Crystal	Case	Method	Remark	Nitrogen–aluminum bond length [Å]	d(N–Mo_ads) [Å]
clean AlN(101̄0) slab	surface N atom (bonded to 2 Al, and to Mo of the adsorbate; 0.2 Å above the adsorbate-free surface's top heavy atom) beside reacted MoO2Cl2 (split into ClMoO2 (on Al and N) and Cl (on Al)), at a coverage of 1.08/nm²	r²SCAN+rVV10	other products may be lower	1.89	1.84